Computed values

| formula | system | theory | remark | ω_harm [cm^-1] | harmonic frequency with H replaced by D [cm^-1] |
|---|---|---|---|---|---|
| OH-terminated α-cristobalite SiO2(101) with 4.9 single Si-OH groups per nm² | band of the O-H stretch of weakly hydrogen-bonded OH bonded to Al and Si (one mode per cell) at the reacting site after the step O-SiMe3* + AlMe2(OiPr) → O-AlMe(OiPr)* + SiMe4 (earlier: SiMe3(NMe2) binds at O-H and loses NMe2 as HNMe2), computational cell 1.6 nm² in area | r²SCAN+rVV10 | such values missed their lab check in r2SCAN+rVV10; the product may have lower forms | 3614 | 2631 |